Computed values

SiPOF5 (P2_1/m); the Bethe-Salpeter equation for an X-ray absorption spectrum (on r2SCAN's bands); P K-edge XANES first-peak cross section (BSE) 1.21 Mb